formula, system, method, net unpaired spin inside the atomic Voronoi polyhedron [electrons]
m-HfO2, "Y_Hf–Cu_i, charge +1, spin 1/2, about C1 symmetry, nucleus: Hf with 7 O at 2.05 to 2.23 Å and 1 Cu at 2.55 Å, 2.55 Å from the atom with the most spin", r²SCAN on HSE06 geometries, -0.006
β-SiC, "P_Si–v_Si, 3C polytype, charge -1, spin 1, about Cs symmetry, nucleus: P with 4 C at 1.70 to 1.85 Å, part of the defect, 3.71 Å from the atom with the most spin", PBEsol on HSE06 geometries, -0.002